Task: estimate the DFT-PBE result for Cs2Li2SiO4 in P-1, #2 (-3.6% biaxial strain parallel to (100)).
Answer: computed bandgap 4.14 eV

Task: estimate the SevenNet-0 (machine-learned potential) result for ScLuAl2O6 in Pmma.
Answer: frequency of the lowest Γ-point optical mode (negative values denote imaginary frequencies) -169.7 1/cm